First-principles data

LDA run on SnSi4 [I-4m2], neutral Sn vacancy, 30-atom cell, Sn-rich (remark: doubtful: it includes the strain energy of another functional's geometry) finished: ΔEf = 2.5 eV
HSE06 run on tetragonal Ba2LaCo2TaO8 [P4/mmm, tetragonal], neutral V_{O} (next to 2 Co), 28-atom simulation cell, with respect to the elemental phases (remark: doubtful: it includes the strain energy of another functional's geometry) finished: ΔEf = 4.8 eV
HSE06 run on triclinic Ge7S3SeTe3 [P1, triclinic], neutral V_{Se}, 70-atom simulation cell, with respect to the elemental phases (remark: doubtful: it includes the strain energy of another functional's geometry) finished: ΔEf = 1.4 eV
HSE06 run on orthorhombic V5Ga3 [Fmmm, orthorhombic], neutral Vac_{V} (11-fold site), 32-site supercell, μ_V at the V-rich limit (remark: doubtful: it includes the strain energy of another functional's geometry) finished: ΔEf = 1.6 eV
r2SCAN run on CaFeB [P4/nmm], neutral B interstitial, 24-atom cell, from the pure elements finished: ΔEf = 1.0 eV
r²SCAN+D3(BJ) run on monoclinic WSSe [Pm, monoclinic], neutral V_{S} (site 2 of 4), 24-atom simulation cell, with respect to the elemental phases finished: ΔEf = 3.6 eV
r²SCAN+rVV10 run on trigonal WMo3SSe7 [P3m1, trigonal], neutral Mo_{Se} (site 3 of 7), 36-atom simulation cell, with respect to the elemental phases finished: ΔEf = 4.8 eV
PBEsol run on hexagonal YCu3Al2 [P6/mmm, hexagonal], neutral V_{Al}, 54-atom simulation cell, with respect to the elemental phases finished: ΔEf = 1.8 eV
LDA run on orthorhombic GaAlPAs [Pmm2, orthorhombic], neutral Al_{P}, 32-atom simulation cell, with respect to the elemental phases (remark: doubtful: it includes the strain energy of another functional's geometry) finished: ΔEf = 3.4 eV
rMS-RPBEl run on cubic BaPt4In [F-43m, cubic], neutral V_{Pt}, 24-atom simulation cell, with respect to the elemental phases (remark: doubtful: it includes the strain energy of another functional's geometry) finished: ΔEf = 1.4 eV
PBEsol run on tetragonal Ca2Cu3ZnGa4 [P-4m2, tetragonal], neutral V_{Ga} (site 1 of 3), 30-atom simulation cell, with respect to the elemental phases finished: ΔEf = 1.7 eV
r2SCAN run on hexagonal Ti3SiN2 [P6_3/mmc, hexagonal], neutral V_{Ti} (3-fold site), 48-atom simulation cell, with respect to the elemental phases finished: ΔEf = 2.9 eV